DFT results

According to LAK on r2SCAN geometries, an O atom (bonded to 3 In and 1 Ga at 1.88 to 2.50 Å) in a-In-Ga-O (cation ratio In:Ga = 2:1) (defect-free, quenched sample 2) (remark: such values missed their lab check; a learned potential made the glass) has a C_Q(¹⁷O) of -1.53 MHz.
According to DFT-r2SCAN, an O atom (bonded to 3 Ga; 3.62 Å from the defect) at an O vacancy holding one H (charge -1; as H on metal; the missing O was bonded to 3 Ga; nearest metals Ga at 1.1 Å, Ga at 1.6 Å, Ga at 2.5 Å, Ga at 3.1 Å and Ga at 3.4 Å) in amorphous-phase Ga$_{2}$O$_{3}$ (remark: such values missed their lab check; a learned potential made the glass; metals trap two of the electrons, and in HSE06 such forms are almost never as stable as charge +1) has a C_Q(¹⁷O) of 5.97 MHz and an asymmetry η$_{Q}$ of the quadrupole coupling tensor of 0.03.